We ran DFT (LDA) on ZrCo5 in P6/mmm (remark: doubtful: it includes the strain energy of another functional's geometry) and found that its structural energy difference relative to the F-43m form is 18.72 meV/atom.